Q: What does r2SCAN give for Pt2Nb (Immm) (under uniaxial strain of +3% in the [010] direction, other dimensions fixed)?
A: The N(E) within ~0.2 eV of E_F is 0.534 states/eV per atom, the mean carrier speed at the Fermi energy is 6.407 10⁵ m/s, the strain energy per atom is 16.15 meV/atom and the uniaxial stress σ (positive in tension) is 10.54 GPa.

Task: estimate the HSE06+D3(BJ) result for Ga2Ag2SSe3 (R3m) (at the lattice parameters of In2Ga2SSe3).
Answer: N(E) within ~0.2 eV of E_F 0.598 states/eV per atom

Task: estimate the HSEsol+SOC result for Hf2Mo (Cmcm).
Answer: N(E) within ~0.2 eV of E_F 0.752 states/eV per atom

Q: What does HSE06 give for Cu2Ba (P6/mmm) (at the lattice parameters of BaAu2)?
A: The N(E) within ~0.2 eV of E_F is 0.325 states/eV per atom and the mean carrier speed at the Fermi energy is 5.946 10⁵ m/s.

Task: estimate the HSEsol result for Ru2YP2 (I4/mmm) (+3.38% [100]/[001] shear strain).
Answer: N(E) within ~0.2 eV of E_F 0.267 states/eV per atom, strain energy per atom 6.273 meV/atom and shear stress σ_s 3.921 GPa

Q: What does r2SCAN+rVV10 give for Ir2Cu (P-3m1)?
A: The N(E) within ~0.2 eV of E_F is 0.685 states/eV per atom and the mean carrier speed at the Fermi energy is 5.932 10⁵ m/s.

Task: estimate the PBEsol result for Zr5MoSi4 (P4/m).
Answer: N(E) within ~0.2 eV of E_F 0.468 states/eV per atom, shear modulus (VRH average) 104.9 GPa, VRH Young's modulus 257.4 GPa, c11 308.3 GPa, c12 84.03 GPa and c13 102.8 GPa

Q: What does N12 give for GaHgPdBa (R3m)?
A: The N(E) within ~0.2 eV of E_F is 0.589 states/eV per atom and the mean carrier speed at the Fermi energy is 5.139 10⁵ m/s.

Q: What does revTPSS give for IrLaAs (I4_1md)?
A: The N(E) within ~0.2 eV of E_F is 0.575 states/eV per atom.

Task: estimate the WC result for Sc2GeS (R-3m).
Answer: N(E) within ~0.2 eV of E_F 0.291 states/eV per atom and mean carrier speed at the Fermi energy 4.483 10⁵ m/s

Task: estimate the HISS result for SrAu3Zn2 (P6/mmm).
Answer: N(E) within ~0.2 eV of E_F 0.320 states/eV per atom

Q: What does r2SCAN give for Si5C3 (Amm2) (pressure: 4 GPa)?
A: The N(E) within ~0.2 eV of E_F is 0.264 states/eV per atom.

Q: What does LDA give for Ti2Zn2Sn (Cmmm)?
A: The N(E) within ~0.2 eV of E_F is 0.739 states/eV per atom.

Task: estimate the WC result for MoCo (Pmma).
Answer: N(E) within ~0.2 eV of E_F 0.911 states/eV per atom and mean carrier speed at the Fermi energy 3.829 10⁵ m/s

Task: estimate the LDA result for CdSb2 (I4_122) (biaxially strained by -1.5% in the (110) plane).
Answer: N(E) within ~0.2 eV of E_F 0.105 states/eV per atom, strain energy per atom 3.661 meV/atom and average in-plane stress (tensile positive) -1.388 GPa

Q: What does TM give for RhV (Cmmm)?
A: The N(E) within ~0.2 eV of E_F is 0.758 states/eV per atom and the mean carrier speed at the Fermi energy is 2.720 10⁵ m/s.

Q: What does PBEsol give for Mg2Pb3 (R-3m) (remark: doubtful)?
A: The N(E) within ~0.2 eV of E_F is 0.495 states/eV per atom.

Q: What does PBEsol give for IrBa2O4 (I4/mmm) (+3.6% [100]/[001] shear strain)?
A: The N(E) within ~0.2 eV of E_F is 0.513 states/eV per atom, the strain energy per atom is 2.610 meV/atom and the shear stress σ_s is 1.556 GPa.

Task: estimate the HISS result for tantalum disilicide (TaSi2) (Fddd).
Answer: N(E) within ~0.2 eV of E_F 0.165 states/eV per atom

Task: estimate the r2SCAN result for Ag2Zn4La (I4/mmm).
Answer: N(E) within ~0.2 eV of E_F 0.278 states/eV per atom

Q: What does PBEsol give for Cu2BaAs2 (P4/nmm) (+1.2% [001]/[100] shear strain)?
A: The N(E) within ~0.2 eV of E_F is 0.382 states/eV per atom, the strain energy per atom is 0.550 meV/atom and the shear stress σ_s is 0.756 GPa.

Task: estimate the HSE06 result for ZnPdLaCa (F-43m) (at the lattice parameters of CaLaPdAu).
Answer: N(E) within ~0.2 eV of E_F 0.702 states/eV per atom and mean carrier speed at the Fermi energy 5.014 10⁵ m/s

Task: estimate the BEEF-vdW result for Ga3Ir2Ti3 (P-62m).
Answer: N(E) within ~0.2 eV of E_F 0.461 states/eV per atom

Q: What does PBEsol+SOC give for Ni2Co5Mn (I4/mmm) (at the lattice parameters of MnCo5Pt2)?
A: The N(E) within ~0.2 eV of E_F is 1.187 states/eV per atom, the largest atomic spin magnetic moment is 3.232 Bohr magnetons and the magnitude of the largest atomic orbital magnetic moment is 0.100 Bohr magnetons.